First-principles data

| Crystal | Symmetry | System | Method | Result |
|---|---|---|---|---|
| MgAg2La | Fm-3m | (110) surface, 7.6 Å film | DFT (PBEsol) | near-Fermi-level density of states (DOS, window half-width ≈ 0.2 eV) 0.693 states/eV per atom |
| 6R-tantalum(IV) sulfide | R3m | 2D form, 2 layers | rev-vdW-DF2 | near-Fermi-level density of states (DOS, window half-width ≈ 0.2 eV) 0.613 states/eV per atom |
| ordered Ta0.5Nb0.5N | P-6m2 | (11-20) surface, 7.4 Å film | DFT (PBE) | near-Fermi-level density of states (DOS, window half-width ≈ 0.2 eV) 0.537 states/eV per atom |
| ordered NiGe0.5Si0.5 | Pmc21 | (010) surface, 11.5 Å film | DFT (PBEsol) | near-Fermi-level density of states (DOS, window half-width ≈ 0.2 eV) 0.501 states/eV per atom |
| magnesium plumbide | Fm-3m | (111) surface, 15.9 Å film | DFT (PBE) | near-Fermi-level density of states (DOS, window half-width ≈ 0.2 eV) 0.090 states/eV per atom |
| NaMnP | P4/nmm | (100) surface, 5.6 Å film | DFT (PBE) | near-Fermi-level density of states (DOS, window half-width ≈ 0.2 eV) 0.550 states/eV per atom; near-E_F spin polarization -43.23 %; maximum local spin moment 2.864 μ_B |
| CoNiCu | P3m1 | (11-20) surface, 3.7 Å film | DFT (PBEsol) | near-Fermi-level density of states (DOS, window half-width ≈ 0.2 eV) 1.294 states/eV per atom; near-E_F spin polarization -73.32 %; maximum local spin moment 1.938 μ_B |
| MnCoNi2B2 | Fmm2 | (110) surface, 7.2 Å film | DFT (PBEsol) | near-Fermi-level density of states (DOS, window half-width ≈ 0.2 eV) 0.750 states/eV per atom; near-E_F spin polarization -8.40 %; maximum local spin moment 3.325 μ_B |